## Hg₂TeF₅ [Cm]
a sum over the Fermi surface (r²SCAN on LDA's structure, without spin-orbit coupling) results
mean plasma frequency: 2.33 eV
lowest plasma frequency of any direction: 0.08 eV
highest plasma frequency of any direction: 3.31 eV
plasma frequency along a: 3.29 eV
plasma frequency along b: 0.08 eV
plasma frequency along c: 2.41 eV

## Tl₃Ca₄Li [R-3m]
r²SCAN, from the Fermi surface results
mean plasma frequency: 3.28 eV

## Zr₃YN₄ [Pm-3m]
r²SCAN, from the Fermi surface results
mean plasma frequency: 7.27 eV

## Nb₃BaS₆ [P-62m]
r²SCAN, from the Fermi surface results
mean plasma frequency: 1.98 eV

## Sn₅Te₆ [R-3m]
r²SCAN, from the Fermi surface results
mean plasma frequency: 2.50 eV

## CuAg2Au3 [P4/mmm]
r²SCAN, from the Fermi surface results
mean plasma frequency: 8.35 eV

## Al₄Ir [C2/m]
r²SCAN, from the Fermi surface results
mean plasma frequency: 4.44 eV

## Zn₆NiK₂ [P321]
r²SCAN, from the Fermi surface results
mean plasma frequency: 3.98 eV

## Sr₁₄Ge₁₁N₆ [Pmmn]
r²SCAN+rVV10, from the Fermi surface results
mean plasma frequency: 2.11 eV

## SnCa₃Br₃ [Pm-3m]
r²SCAN, from the Fermi surface results
mean plasma frequency: 2.29 eV

## Nb₃S₂ [I4/mmm]
r²SCAN, from the Fermi surface results
mean plasma frequency: 4.42 eV

## NbTiS₄ [P2/m]
r²SCAN+rVV10, from the Fermi surface results
mean plasma frequency: 3.41 eV